compound; space group; system; method; remark; result; observed
Na₃Ru₄O₁₂; R-3, no. 148; -; r²SCAN; -; "ρ 4.67 g/cc; E_compound − E_competing phases 17 meV per atom; cohesive energy (E_coh) 4.58 eV atom⁻¹; DOS at EF 0.45 per eV per atom"; -
LiSr₂TeF₃; P4/nmm, no. 129; -; r²SCAN; -; "ρ 4.47 g/cc; cohesive energy (E_coh) 4.71 eV atom⁻¹"; -
Ta₂MnAl₃; R-3m, no. 166; -; r²SCAN; -; "net transport spin polarization along the majority-spin direction 0.00 %; smallest principal value of the plasma frequency tensor 2.06 eV; maximum directional plasma frequency ωp,max 2.23 eV; ρλ figure of merit 27.6 10⁻¹⁶ Ω m²; ρλ figure of merit along the optimum axis 25.0 10⁻¹⁶ Ω m²; resistivity–mean free path product along the least favorable axis 29.0 10⁻¹⁶ Ω m²"; -
NaAgAl₂O₄(101); Pc, no. 7; -; r²SCAN; -; surface formation energy 1.34 J m-2; -
Lu₂OsAl₃; P6₃/mmc, no. 194; -; r²SCAN; -; "ρ 9.45 g/cc; E_compound − E_competing phases -129 meV per atom; cohesive energy (E_coh) 5.24 eV atom⁻¹; DOS at EF 0.55 per eV per atom"; -
CuMg4O5; C2/m; (110) surface; r2SCAN+U; may be polar; surface formation energy 1.27 J m-2; -
Ta₂Ru₄SnGe(213); I4₁/amd, no. 141; -; r²SCAN; -; surface formation energy 2.06 J m-2; -
fluorite CaF₂; -; -; r2SCAN+rVV10; -; "ρ 3.26 g/cc; E_compound − E_competing phases -1358 meV per atom; cohesive energy (E_coh) 5.62 eV atom⁻¹"; density = 3.2 g/cm³ (fluorite, colorless), cohesive energy = 370 kcal/mol (total bonding energy per mole of formula units)
ZnNiIn4Al4F30; P-1; -; r2SCAN+rVV10; -; "modulus of rigidity 39 GPa; Young's modulus 90 GPa"; -
Ca₂PaN₃(101); C2/c, no. 15; -; r²SCAN; -; surface formation energy 0.90 J m-2; -
Cu₄Au₂Te; P4/nmm, no. 129; -; r²SCAN; -; volume per atom 15.6 A^3/atom; -
MoZn₄In₇Sn₄P₁₅Cl(101); P1, no. 1; -; r²SCAN; may be polar; surface formation energy 0.67 J m-2; -